First-principles data

Formula  Space group  System  Theory  Result  measured
ZrS₂  -  two-dimensional crystal, in-plane strain: +2%, biaxial  HSE06@PBE  calculated lowest direct bandgap 2.926 eV  -
BaCaMgTeO6  F-43m  -  PBE  volume 13.1 Å3/atom  -
Nb3SnS8  P-4m2  -  PET-OMat-S (machine-learned potential)  volume 20.1 Å3/atom  -
In₂GaN₃  P3m1  +1.5% shear deformation between [1-100] and [0001]  LDA  strain energy Es 0.554 meV per atom; tangential stress 0.841 GPa  -
AlAs  -  -  PBEsol  effective mass of electrons 0.32 mₑ  electron mass = 0.35 m_e (zincblende, X minimum)
LaFeCrO₄  R3m  -  PBE  volume 13.9 Å3/atom  -
CuI  -  two-dimensional crystal, -3% in-plane uniaxial strain perpendicular to the shortest lattice vector  HSEsol  calculated VBM–CBM gap 3.28 eV  -
CdHg3Zn2Se6  P3m1  -  r2SCAN  formation energy from the elements -0.49 eV atom⁻¹  -